First-principles data

## Sr2ZnP2 (Ibam)
PET-OMat-S (machine-learned potential) results
remark: without LO-TO splitting
maximum zone-center phonon frequency (no LO-TO splitting): 279 1/cm